DFT results

GaLuC in P2_1/m; r2SCAN meta-GGA (remark: doubtful: two programs disagree under PBEsol); lattice constant a 3.367 Å; lattice constant c 5.726 Å; mean distance to the nearest neighbour 2.175 Å; mean distance from Ga to its 2 nearest neighbours 2.087 Å